Relaxed structures from a DFT study of an In vacancy near the interface of Al2O3 on In-terminated InP(001)

They can include metastable forms and reference structures, such as a clean host or a free molecule. Learned potentials proposed many of the starting structures, and made any amorphous part.

A periodic cell (Al116H4In111O196P96, charge +1), relaxed in HSE06:
523
Lattice="11.8136 11.8136 0 -11.8136 11.8136 0 0.3338 0.4991 31.6408" pbc="T T T"
In -5.396 5.69 0.017
In -5.399 17.509 0.015
O -3.962 10.798 0.107
O 7.847 10.795 0.111
In -11.314 11.937 0.072
In 0.505 11.93 0.075
In -2.848 3.043 0.172
In 2.728 3.309 0.238
In -0.332 6.285 0.175
In -2.852 14.855 0.15
In 2.73 15.107 0.242
In -0.34 18.095 0.177
In -5.76 11.817 0.436
In 6.051 11.809 0.451
In -2.913 9.198 0.896
In 8.891 9.193 0.9
In -8.903 9.07 0.977
In 2.918 9.067 0.981
P 4.499 4.73 1.58
P 4.504 16.529 1.579
P -1.537 4.634 1.722
P -4.414 13.56 1.709
P 7.402 13.551 1.73
P -1.549 16.436 1.711
P 1.523 1.697 1.828
P -4.509 7.456 1.786
P 7.293 7.453 1.793
P 1.525 13.497 1.836
P 1.347 7.4 1.867
P -1.194 10.741 1.866
P 10.61 10.739 1.866
P 1.34 19.211 1.853
P -7.287 10.606 2.046
P 4.527 10.594 2.073
In -0.006 3.175 3.208
In 3.048 6.053 3.245
In -2.865 12.088 3.207
In 8.95 12.073 3.233
In -0.02 14.976 3.196
In -5.932 15.055 3.151
In 5.882 15.051 3.17
In 3.032 17.852 3.224
In -2.979 6.073 3.278
In 0.024 9.091 3.335
In -2.993 17.869 3.271
In 0.006 20.891 3.323
In 5.951 8.941 3.4
In -5.86 8.958 3.367
In -8.864 12.115 3.384
In 2.942 12.105 3.408
P 1.536 4.596 4.723
P -4.337 10.542 4.693
P 7.48 10.516 4.726
P 1.508 16.404 4.702
P -1.484 19.356 4.738
P -1.463 1.749 4.771
P -4.449 4.622 4.764
P -7.415 7.548 4.782
P 4.413 7.529 4.844
P -1.473 7.569 4.751
P -10.3 10.537 4.791
P 1.509 10.538 4.842
P -7.303 13.566 4.75
P -1.472 13.55 4.768
P 4.506 13.559 4.767
P -4.459 16.416 4.764
In 0.004 0.218 6.21
In -2.944 3.187 6.247
In 3.001 3.157 6.25
In -5.898 6.106 6.244
In 0.06 6.107 6.188
In -8.865 9.044 6.241
In 8.884 9.01 6.249
In -2.918 9.079 6.227
In -5.846 12.009 6.163
In 5.978 12.01 6.184
In -2.958 14.978 6.242
In 2.959 14.965 6.234
In 0.024 17.888 6.188
In 5.928 6.053 6.299
In 2.985 9.07 6.295
In -0.025 12.038 6.252
P -7.357 10.541 7.644
P 1.509 1.679 7.71
P -1.435 4.667 7.701
P -4.42 7.625 7.707
P 1.497 7.575 7.733
P 10.346 10.537 7.687
P 4.502 10.555 7.708
P -4.416 13.472 7.713
P 1.478 13.497 7.73
P 7.413 13.495 7.708
P -1.461 16.433 7.716
P 4.439 16.44 7.707
P 1.47 19.376 7.696
P 4.479 4.556 7.813
P 7.427 7.518 7.773
P -1.51 10.562 7.768
In -8.866 11.941 9.133
In -0.036 20.838 9.146
In 0.032 3.172 9.17
In 2.998 6.105 9.19
In -2.914 6.156 9.161
In -5.957 9.063 9.155
In 0.017 9.08 9.181
In 5.957 9.06 9.183
In 3.001 12.03 9.165
In 8.891 12.02 9.17
In -0.024 14.953 9.22
In 5.935 14.982 9.17
In 2.944 17.892 9.156
In -2.984 12.057 9.262
In -5.818 14.896 9.292
In -2.936 17.808 9.284
P -4.391 4.674 10.625
P 1.516 10.551 10.635
P 4.458 13.522 10.649
P 10.368 13.509 10.643
P 4.442 19.354 10.625
P 1.425 22.344 10.612
P 1.523 4.635 10.667
P 4.504 7.553 10.664
P -1.485 7.65 10.677
P 7.427 10.546 10.657
P -4.667 10.651 10.745
P -7.287 13.247 10.728
P 1.469 16.46 10.658
P -1.463 19.371 10.678
P -1.493 13.491 10.75
P -4.319 16.25 10.87
In 2.923 20.846 11.993
In 3.005 3.11 12.104
In 0.021 6.142 12.149
In 6.032 6.109 12.134
In 2.981 9.043 12.064
In 8.894 9.064 12.126
P -5.941 12.001 12.054
In 0.056 12.013 12.142
In 11.81 12.019 12.134
In 5.971 12.068 12.1
In 2.972 15.006 12.105
In 8.909 15.024 12.09
In 5.969 17.949 12.133
In -2.977 9.153 12.151
In 0.034 17.934 12.168
In -2.938 14.678 12.56
P -7.29 10.641 13.225
P 4.454 10.542 13.476
P 1.447 1.771 13.57
P -1.448 4.659 13.627
P 4.458 4.653 13.555
P -4.355 7.607 13.63
P 1.478 7.662 13.614
P 10.333 10.544 13.62
P -1.531 10.64 13.614
P 1.481 13.593 13.602
P 7.443 13.578 13.563
P 4.476 16.465 13.578
P 1.522 19.464 13.622
P 7.484 7.578 13.655
P -1.406 16.452 13.674
In -8.747 12.108 14.807
In -2.958 12.504 14.774
In -5.783 9.31 14.887
In 3.028 12.07 14.904
In 2.946 6.138 15.036
In 5.978 9.175 14.96
In 3.038 17.969 15.035
In -0.096 9.095 15.095
In 8.891 12.105 15.053
In 5.938 14.998 15.07
In -0.025 20.873 15.115
In -0.007 3.213 15.166
In -2.876 6.114 15.166
In 0.069 15.063 15.217
In -2.808 17.942 15.166
In -6.059 15.252 15.32
P -10.344 10.787 16.318
P -4.493 10.993 16.304
P 4.588 7.58 16.417
P -7.171 7.699 16.355
P 1.396 10.758 16.363
P -7.161 13.296 16.415
P 4.646 13.282 16.444
P 7.261 10.771 16.462
P 1.528 4.712 16.59
P -1.404 13.495 16.619
P 10.381 13.469 16.632
P 7.414 16.42 16.627
P 1.628 16.553 16.608
P -1.363 7.525 16.716
P -4.325 16.446 16.677
P -1.288 19.303 16.748
In 2.941 9.115 17.421
In -3.039 9.261 17.431
In 2.978 20.961 17.434
In 8.812 9.132 17.528
In 3.058 14.743 17.658
In -8.791 14.768 17.656
In -5.496 6.498 17.923
In 6.291 6.475 17.975
In 0.313 0.46 18.143
In 0.307 12.279 18.156
In -2.929 14.783 18.183
In 8.812 14.806 18.154
O 1.504 19.8 18.348
O 1.475 7.955 18.353
In 0.427 6.194 18.468
O -4.536 8.203 18.498
In -5.732 12.16 18.464
In 6.038 12.164 18.464
In 0.539 17.989 18.484
O 7.286 8.132 18.588
O 1.496 2.041 18.764
O 1.496 13.859 18.769
O -4.035 13.228 19.149
O 7.76 13.221 19.139
O -7.391 15.139 19.131
O 4.431 15.132 19.152
H -2.219 4.059 19.264
O 2.698 10.128 19.287
O -9.113 10.155 19.294
O 8.626 10.237 19.344
O -3.19 10.272 19.302
H -2.239 15.897 19.302
O 3.353 5.986 19.664
Al 1.317 9.009 19.739
O -7.486 12.506 19.723
O 4.305 12.494 19.748
O 3.326 17.792 19.668
Al 1.327 20.833 19.746
O -6.156 10.29 19.78
O 5.639 10.269 19.809
O 0.664 4.596 19.891
Al -4.659 9.311 19.885
Al 7.138 9.305 19.92
O 0.671 16.404 19.914
O 6.023 17.68 19.916
Al 4.568 4.821 19.998
O -0.381 9.359 20.003
Al 4.567 16.642 19.987
O -5.772 17.64 19.956
O -0.376 21.17 20.008
O -0.311 11.807 20.065
O 11.508 11.804 20.054
Al 1.093 2.921 20.231
Al 1.1 14.729 20.241
Al -1.725 10.659 20.305
Al 10.094 10.653 20.319
Al 3.97 10.844 20.317
Al -7.831 10.863 20.313
O -0.138 6.931 20.596
O -0.097 18.753 20.615
Al -7.45 14.047 20.735
Al 4.361 14.045 20.742
O -0.428 2.466 21.002
Al -3.873 13.235 20.964
Al 7.939 13.229 20.954
O -0.428 14.279 21.007
Al 3.047 6.793 21.142
O 2.236 8.315 21.091
O -5.584 13.995 21.114
O 6.226 13.986 21.119
Al 3.047 18.608 21.149
O 2.257 20.141 21.09
O 2.571 2.927 21.21
O 2.577 14.739 21.224
O -4.682 8.226 21.335
O -2.315 12.256 21.329
O 9.506 12.254 21.326
Al 0.394 5.489 21.381
O 7.13 8.227 21.374
Al 0.402 17.302 21.4
Al -5.649 6.712 21.511
Al 6.167 6.71 21.533
Al -0.876 8.335 21.48
Al -0.859 20.146 21.494
O -2.294 9.522 21.552
O -7.095 15.817 21.576
O 4.73 15.831 21.572
O -2.268 21.34 21.585
O -3.305 14.869 21.699
O 8.508 14.866 21.687
Al -0.471 12.607 21.791
Al 11.347 12.608 21.786
O -8.648 10.646 21.97
O 3.149 10.64 21.971
Al -1.584 3.249 22.134
O 2.06 5.633 22.116
O 4.503 6.892 22.129
O -4.54 11.959 22.136
O 7.281 11.955 22.135
Al -1.581 15.063 22.14
Al -5.145 15.48 22.124
Al 6.664 15.478 22.119
O 2.069 17.452 22.135
O 4.509 18.708 22.125
O -7.564 12.969 22.32
O 4.251 12.97 22.335
O -0.934 4.884 22.395
O -0.931 16.697 22.405
O -10.6 12.712 22.537
O 1.21 12.711 22.541
O -4.932 17.245 22.544
O 6.886 17.248 22.522
Al 3.02 4.067 22.583
O -1.98 7.384 22.619
Al 2.126 9.245 22.617
Al 3.028 15.882 22.588
O -1.971 19.193 22.626
Al 2.143 21.064 22.619
Al -3.377 8.558 22.652
O 0.307 9.036 22.671
Al -3.365 20.37 22.67
O 0.325 20.855 22.677
Al -5.894 12.876 22.811
Al 5.925 12.873 22.808
Al -2.892 11.516 23.004
Al 8.927 11.513 23.004
Al -8.987 12.127 22.986
Al 2.824 12.127 22.986
O -0.998 11.442 23.183
O 10.825 11.447 23.185
O -0.876 2.289 23.445
O -0.878 14.1 23.45
Al -1.618 6.021 23.645
O -5.352 14.475 23.565
O 6.468 14.476 23.562
Al -1.615 17.833 23.657
O 1.57 3.711 23.756
O 2.854 8.088 23.772
O -3.301 9.968 23.83
O 8.516 9.972 23.843
O 1.573 15.524 23.761
O 2.863 19.905 23.775
O 4.106 4.737 23.862
O 4.112 16.549 23.864
Al 0.99 2.025 23.951
Al 3.784 6.551 23.971
O -4.247 7.701 23.995
Al -0.078 10.204 23.967
Al 0.991 13.837 23.954
Al 3.785 18.362 23.971
O -4.237 19.513 24.014
Al -0.068 22.024 23.97
Al -4.638 6.01 24.23
O 1.751 10.312 24.22
O -3.03 12.913 24.158
O 8.788 12.914 24.155
Al -4.639 17.826 24.246
O 1.766 22.134 24.22
O -2.936 5.19 24.438
O -2.935 17.005 24.45
O -9.061 13.03 24.533
O 2.748 13.025 24.538
O -0.144 6.348 24.593
O -5.709 12.238 24.582
O 6.11 12.239 24.582
O -0.138 18.161 24.599
Al -4.533 13.541 24.795
Al 7.285 13.542 24.792
Al 1.135 5.092 24.861
O 5.281 6.84 24.854
Al 1.14 16.905 24.866
O 5.28 18.65 24.858
Al -1.579 13.457 25.114
Al 10.237 13.458 25.111
Al 2.366 8.955 25.237
Al 2.373 20.772 25.239
Al -3.672 8.952 25.272
Al 8.144 8.955 25.282
O 0.208 1.422 25.412
O 2.571 5.941 25.375
O -0.853 9.56 25.407
O 0.207 13.236 25.415
Al -6.829 16.358 25.384
Al 4.987 16.363 25.389
O -5.088 16.566 25.409
O 6.728 16.569 25.401
O 2.577 17.752 25.379
O -0.844 21.378 25.409
O -5.482 9.567 25.584
O 6.332 9.57 25.588
O -2.409 7.582 25.742
O -2.398 19.401 25.75
Al -3.356 4.132 25.899
Al -0.488 7.759 25.869
Al -3.355 15.945 25.905
Al -0.482 19.575 25.873
O -1.654 3.325 25.978
Al 5.38 8.164 26.049
O -1.653 15.138 25.985
Al -6.433 8.161 26.051
Al -5.768 11.243 26.06
Al 6.047 11.247 26.061
Al -8.166 13.204 26.06
Al 3.649 13.205 26.061
O -7.253 14.773 26.128
O 4.561 14.776 26.13
O -4.035 14.308 26.237
O 7.779 14.308 26.236
O 3.697 8.743 26.349
O 0.997 4.282 26.446
O 1.211 8.309 26.37
O 1.217 20.124 26.371
O 3.702 20.558 26.354
O -2.123 12.283 26.502
O 9.693 12.284 26.501
O 1.001 16.094 26.451
O -7.278 11.819 26.743
O 4.537 11.82 26.743
O -3.25 9.719 26.881
O 8.565 9.722 26.887
Al -1.577 10.518 26.881
Al 10.24 10.519 26.883
Al 0.711 0.978 27.001
O 4.461 5.321 27.003
Al 0.714 12.788 27
O 4.466 17.134 27.01
Al 2.581 5.085 27.135
Al 2.585 16.897 27.141
Al -0.441 3.595 27.243
O -0.753 6.542 27.201
Al -2.518 6.645 27.231
O -5.28 7.453 27.249
O 6.531 7.456 27.247
O 0.214 11.175 27.242
Al -0.436 15.406 27.246
O -0.748 18.354 27.205
Al -2.512 18.459 27.235
O 0.213 22.991 27.245
O -9.461 13.248 27.305
O 2.354 13.248 27.307
O -3.205 5.052 27.438
O -4.915 12.088 27.413
O 6.899 12.089 27.418
O -3.205 16.868 27.441
Al -3.427 13.108 27.598
Al 8.388 13.106 27.596
Al 2.571 8.085 27.737
Al 2.572 19.899 27.74
Al -7.041 15.458 27.887
Al 4.776 15.456 27.891
O -0.309 2 28.05
O 1.9 6.426 28.1
O -0.305 13.81 28.05
O 1.902 18.24 28.104
Al -4.167 8.861 28.245
Al 7.646 8.862 28.248
Al 5.522 6.325 28.26
Al 5.526 18.137 28.265
O 3.034 3.793 28.36
O -1.02 9.424 28.418
O 3.038 15.605 28.366
O -1.019 21.239 28.423
O 4.13 7.549 28.529
Al -6.459 12.18 28.535
Al 5.355 12.176 28.539
O 4.132 19.361 28.532
Al 0.248 6.138 28.557
O -5.727 9.675 28.643
O 6.085 9.678 28.644
O -6.965 13.894 28.628
O 4.851 13.89 28.63
O -5.692 16.441 28.635
O 6.129 16.437 28.638
Al 0.251 17.95 28.561
O -2.992 7.474 28.656
O 8.541 14.499 28.749
O -2.992 19.289 28.657
O -0.162 4.435 28.82
O 1.98 9.527 28.843
Al 0.387 10.366 28.77
O -3.291 14.501 28.753
O -0.158 16.245 28.823
O 1.979 21.344 28.844
Al 0.386 22.185 28.776
Al -8.783 13.741 28.935
Al 3.033 13.737 28.938
Al -3.967 16.074 28.91
Al 7.855 16.069 28.912
O -2.632 12.141 29.054
O 9.177 12.138 29.055
O -8.152 11.949 29.333
O 3.661 11.945 29.334
Al -1.173 13.034 29.421
Al 10.63 13.044 29.421
Al -6.659 8.546 29.568
Al 5.153 8.547 29.566
Al -1.817 8.396 29.672
O -3.34 9.547 29.747
Al -1.819 20.21 29.675
O -0.344 7.111 29.818
O 8.47 9.546 29.752
O -0.346 18.924 29.821
O -5.739 7.072 29.948
O 6.074 7.074 29.944
O -0.041 11.708 29.904
O -0.047 23.531 29.904
Al -8.808 10.503 29.959
Al 3.005 10.499 29.961
Al -3.805 11.203 29.985
Al 8.005 11.203 29.989
O -5.398 12.034 30.025
O 6.411 12.034 30.035
O 1.709 2.153 30.145
O 1.71 13.96 30.146
Al 0.538 3.492 30.179
Al 0.541 15.301 30.181
O -3.731 4.81 30.638
O -3.737 16.632 30.632
O -0.94 2.495 30.73
O -7.668 9.367 30.706
O 4.147 9.364 30.708
O -0.938 14.302 30.725
H 4.244 14.829 30.867
H -7.568 14.855 30.86
O 1.249 4.728 31.216
O 1.253 16.531 31.221
O -1.475 8.413 31.432
O -9.718 10.832 31.421
O 2.1 10.826 31.426
O -1.484 20.221 31.435
